an isolated pair of neutral H and Pd atoms, lowest electronic state found, positive if the Pd end is positive by scalar-relativistic r²SCAN => dipole moment at R = 1.2 Å 1.45 D, dipole moment at R = 1.3 Å 1.60 D
gaseous Ru(CO)(PF3), name: carbonyl(trifluorophosphine)ruthenium by r²SCAN-D4//ωB97X-D3(BJ) (remark: not checked against measurements) => vertical detachment energy of the anion 2.34 eV
a-InGaZnO4 at a low density of 5.24 g/cm³, O atom (bonded to 1 Ga and 3 Zn; 2.88 Å from the defect) at an O vacancy holding two H (charge 0; as two H on metals; the missing O was bonded to 2 In and 2 Zn; nearest metals Zn at 2.1 Å, In at 2.2 Å, Zn at 2.6 Å, In at 3.2 Å and Ga at 3.4 Å) by HSE06 on r²SCAN geometries (remark: such values missed their lab check; a learned potential made the glass; includes a lasting rearrangement of the glass) => C_Q (e²qQ/h) of ¹⁷O -3.18 MHz
SiH4* → SiH3* + H* on Mo(110) already carrying 10.7 × 10¹⁴ F adatoms/cm², 1.12 nm² of surface per periodic cell by harmonic transition-state theory on rev-vdW-DF2 (remark: this method missed its lab check on clean surfaces' barriers; the layer rearranges into a higher form than its reference, and a lower one may exist; an adsorbed state may be short-lived; the layer has a lower arrangement that the search missed) => log10 k_b (s⁻¹ per site, unit coverages) at 300 °C 3.8
Hf0.5Zr0.5O2 (Pca2₁) doped with Si at 6.25% of the cation sublattice, (001) film biaxially strained by -2%, one Hf15Zr15Si2O64 SQS, P reversal in 32 f.u., lowest path found, path unconstrained by HSE06 on r²SCAN+rVV10 geometries => theoretical E_g (at the transition state) 5.64 eV
amorphous Si2N2O slab bearing NH2 (1.7 nm⁻²), OH (3.4 nm⁻²) and NH (3.4 nm⁻²), reaction O-H* + SiH3Cl → O-SiH3* + HCl, cell footprint 1.18 nm² by optB88-vdW//r²SCAN+rVV10 (remark: r2SCAN+rVV10 missed its lab check on barriers; its edge-sharing tetrahedra may be unusually reactive; one patch of a glass that a learned potential made; the slab has a lower form) => activation energy from the adsorbed state 0.67 eV, saddle-point energy relative to the isolated reactants 0.17 eV
elementary step *C2H2 → 2 *CH on Rh(111) in the presence of 6.0 preadsorbed CO species per nm², 1.01 nm² of surface per periodic cell by rev-vdW-DF2 => carbon–carbon distance in the transition structure (bond being broken) 2.31 angstrom, magnitude of the TS imaginary frequency with the slab atoms held fixed 221 cm^-1, net adsorbate charge at the transition state from Bader analysis -0.33 e, ΔZPE‡ (forward) -0.07 eV
single gas-phase pair of neutral Lu and W atoms, lowest state found, head-on (180° c.m. scattering), c.m. energies by scalar-relativistic LDA (remark: not checked against measurements) => r_min at 300 eV 0.966 angstrom, r_min at 1000 eV 0.748 angstrom, r_min at 3000 eV 0.572 angstrom